DFT results

| Compound | Space group | Case | Theory | Calculated bandgap [eV] |
|---|---|---|---|---|
| LuxY1−xVO3 (x = 0.875) | Pnma | randomly substituted solid solution | hybrid DFT (HSE06) | 2.46 |
| ZnS1−xOx (x = 0.031) | F-43m | randomly substituted solid solution | hybrid DFT (HSE06) | 3.15 |